First-principles data

1. amorphous HfO2 with 6.7 OH per nm², reaction OctPO3H2* → OctPO3H2 at a full inhibitor layer of octylphosphonic acid (bound by OctPO3H2 + OH* → PC8H17O3* + H* + H2O; 5.0 per nm²), 1.19 nm² cell: r2SCAN+rVV10 (remark: this method missed its lab check on layers' densities and losses; one patch of a glass that a learned potential made) ΔE_rxn to the separated products 2.42 eV
2. AlN(0001), with NH2 on three in four of the top Al atoms and NH3 on the rest, carrying the product of N-H* + MoO2(acac)2 → N-MoO(OH)(acac)2*, reaction MoO(OH)(acac)2* + H2 → MoHO(OH)(acac)* + Hacac, supercell area 1.00 nm², p_gas = 10 Pa: transition-state theory on HSE06-D3(BJ)//r2SCAN+rVV10 (remark: not checked against measurements; the polar slab has an unscreened field; the precursor's own reaction is doubtful; with estimated vibrations) Arrhenius activation energy for desorption of the gaseous product at 250 °C 0.78 eV, 250 °C desorption rate constant of the gaseous product, as log10(k/s⁻¹) 9.7
3. 4H-SiC(0001), with one H on each top Si atom, reaction Si-H* + Hf(MeCp)2Me(OMe) → Si-Hf(MeCp)2(OMe)* + CH4 (Hf(MeCp)2Me(OMe) = methoxo(methyl)bis(methylcyclopentadienyl)hafnium), 0.98 nm² cell: HSE06-D3(BJ)//r2SCAN+rVV10 with a ωB97M-V cluster correction (remark: not checked against measurements; on the hexagonally stacked one of this polytype's two terraces) ΔE, separated reactants → adsorbed products -0.05 eV, ΔEr for non-interacting reactants going to non-interacting products 0.15 eV, product desorption energy 0.21 eV
4. bare W(110), HfCl4 adsorbed on a full inhibitor layer of butanethiol (bound by BuSH → C4H9S* + ½ H2; 6.1 per nm²), less one molecule per cell,, 1.48 nm² cell: r2SCAN+rVV10 (remark: not checked against measurements; the reference layer relaxed to a lower form) E_ads of the molecule (negative = bound) -0.44 eV
5. disordered RuO2 layer on Ru(0001), with 3.8 OH per nm² (a model of ruthenium's native oxide), reaction C3H9OSi* + H2O → C3H10OSi + OH* at a full inhibitor layer of (dimethylamino)trimethylsilane (bound by SiMe3(NMe2) + H* → SiC3H9* + C2H7N; 2.5 per nm²), 1.57 nm² cell: rev-vdW-DF2//r2SCAN+rVV10 (remark: r2SCAN+rVV10 missed its lab check on layers' densities and losses; its electronic state is in doubt; one patch of a glass that a learned potential made) ΔEr for non-interacting reactants going to non-interacting products 0.57 eV
6. bare TiN(100), reaction SiC3H9* + Cl* → SiC2H6Cl* + CH3* at a full inhibitor layer of chlorotrimethylsilane (bound by SiMe3Cl → SiC3H9* + Cl*; 2.2 per nm²), 1.78 nm² cell: RPBE//r2SCAN+rVV10 (remark: r2SCAN+rVV10 missed its lab check on layers' densities and losses) activation barrier 0.97 eV
7. (2×1) oxygen-covered Mo(110) surface (½ ML in threefold sites), reaction C4H9S* → C4H9* + S* at a full inhibitor layer of butanethiol (bound by BuSH → C4H9S* + ½ H2; 5.0 per nm²), 1.82 nm² supercell: r2SCAN+rVV10 (remark: this method missed its lab check on layers' densities and losses) activation barrier 1.01 eV
8. hydroxylated hexagonal La2O3(0001), with 10.0 OH per nm², reaction O-H* + HfCl4 → O-HfCl3* + HCl at a full inhibitor layer of aniline (bound by aniline + OH* → C6H6N* + H2O; 3.3 per nm²), 1.20 nm² cell: r2SCAN+rVV10 (remark: not checked against measurements; the slab has a lower form; the surface has many forms, and lower ones may exist) ΔEr for non-interacting reactants going to non-interacting products 0.97 eV
9. amorphous Al2O3 surface bearing 7.2 OH groups per nm², reaction [C2H3O2]* + MoO2(acac)2 → acac* + [C2H3O2]MoO2(acac)* (MoO2(acac)2 = bis(acetylacetonato)dioxomolybdenum) at a full inhibitor layer of acetic acid (bound by AcOH + OH* → C2H3O2* + H2O; 5.4 per nm²), less one molecule per cell,, supercell area 1.11 nm², p_gas = 10 Pa: transition-state theory on ωB97M-V//r2SCAN+rVV10 (remark: not checked against measurements; from a constrained structure, not a true saddle; one patch of a glass that a learned potential made; the reference layer relaxed to a lower form; the slab has a lower form; with estimated vibrations) base-10 logarithm of the unimolecular rate constant from the adsorbed state in s⁻¹ at 250 °C -13.3
10. amorphous MoO3 with 4.1 OH per nm² (a model of molybdenum's native oxide), carrying the product of Mo(cht)(CO)3 → Mo(cht)(CO)2* + CO, reaction Mo(cht)(CO)2* + H2 → MoH(cht)(CO)2* + H* (with that H on an atom that held the fragment), 1.46 nm² supercell: rev-vdW-DF2//r2SCAN+rVV10 (remark: not checked against measurements; a higher saddle may lie on the way; a lower path may exist; a spin crossing wasn't calculated; one patch of a glass that a learned potential made; the adsorbed and transition states count from slightly different forms of the surface; the precursor's own reaction is doubtful; the reference surface relaxed to a lower form; the surface rearranged as it relaxed) activation energy from the adsorbed state 2.02 eV
11. clean (111) face of CoSi2 exposing a Si-Co-Si triple layer, reaction MoCl5 → MoCl4* + Cl* at a full inhibitor layer of (dimethylamino)trimethylsilane (bound by SiMe3(NMe2) → SiC5H14N* + H*; 2.7 per nm²), less one molecule per cell,, supercell area 1.10 nm², p_gas = 10 Pa: transition-state theory on r2SCAN+rVV10 (remark: not checked against measurements; from a constrained structure, not a true saddle; the adsorbed precursor is ionized, so this holds only at about one per cell; the product can fall back, so it assumes a further step that takes 1 s; with estimated vibrations) log10 of the net rate per site in s⁻¹ at 250 °C, ignoring competing reactions 4.1, log10 of the net rate per site in s⁻¹ at 400 °C, ignoring competing reactions 4.1, log10 of the net rate per site in s⁻¹ at 550 °C, ignoring competing reactions 3.1
12. clean Ru(0001), reaction HfCp2Me2 → C12H15Hf* + H* (by C-H scission; HfCp2Me2 = bis(cyclopentadienyl)dimethylhafnium) at a full inhibitor layer of aniline (bound by aniline → C6H6N* + ½ H2; 1.9 per nm²), supercell area 1.57 nm², p_gas = 10 Pa: transition-state theory on optB88-vdW//r2SCAN+rVV10 (remark: not checked against measurements; assumes that the H is carried off; with estimated vibrations) log10 of the net rate per site in s⁻¹ at 150 °C, ignoring competing reactions 3.1, log10 of the net rate per site in s⁻¹ at 250 °C, ignoring competing reactions 1.9, log10 of the net rate per site in s⁻¹ at 350 °C, ignoring competing reactions 1.0
13. Cu2O(100) with 5.6 bridging OH per nm² (a model of copper's native oxide), carrying the product of O-H* + Mo(MeCp)(CO)2(NO) → O-Mo(CO)2(NO)* + MeCpH, H2 adsorbed, supercell area 1.43 nm², p_gas = 10 Pa: transition-state theory on rev-vdW-DF2//r2SCAN+rVV10 (remark: not checked against measurements) log10(θ) at adsorption-desorption equilibrium for the intact molecule, 250 °C, reactions ignored -10.2
14. methylated amorphous SiO2 (a model of SiOCH), with 2.8 Si-CH3 and 1.4 OH per nm², carrying the product of O-H* + Mo(C6H6)2 → O-Mo(C6H6)(C6H6·H)*, H2 adsorbed, 1.45 nm² supercell: r2SCAN+rVV10 (remark: not checked against measurements; one patch of a glass that a learned potential made; the slab may have a lower form) E_ads of the molecule (negative = bound) -0.06 eV
15. bare Cu(111), reaction C6H5S* + H2 → PhSH + H* at a full inhibitor layer of benzenethiol (bound by PhSH → C6H5S* + ½ H2; 5.4 per nm²), 1.48 nm² cell: r2SCAN+rVV10 (remark: this method missed its lab check on layers' densities and losses; a higher saddle may lie on the way) ΔE‡ relative to the separated reactants 0.96 eV, largest barrier from any local minimum along the path 0.64 eV
16. β-phase Si3N4 (0001) facet with areal densities [Cl] = 6.0 nm⁻² and [NH] = 6.0 nm⁻², reaction Cl* + Hf(NEtMe)4 → NEtMe* + HfCl(NEtMe)3 (Hf(NEtMe)4 = tetrakis(ethylmethylamido)hafnium), supercell area 1.50 nm², p_gas = 10 Pa: transition-state theory on ωB97M-V//r2SCAN+rVV10 (remark: r2SCAN+rVV10 missed its lab check on sticking probabilities) log10 of the net rate per site in s⁻¹ at 150 °C, ignoring competing reactions -26.9, log10 of the net rate per site in s⁻¹ at 250 °C, ignoring competing reactions -23.0, log10 of the net rate per site in s⁻¹ at 350 °C, ignoring competing reactions -20.3, log10 of the net rate per site in s⁻¹ at 450 °C, ignoring competing reactions -18.4